{"formula": "HfLaO6Sb", "sg": "P312", "xc": "SevenNet-0+D3(BJ) (machine-learned potential)", "second-order elastic constant C44 [GPa]": 55.69, "Poisson's ratio from the Hill-averaged bulk and shear moduli": 0.323, "polycrystalline P-wave velocity [km s⁻¹]": 5.417, "transverse elastic wave velocity in the polycrystal [km s⁻¹]": 2.768, "Debye temperature derived from elastic moduli [K]": 379.8}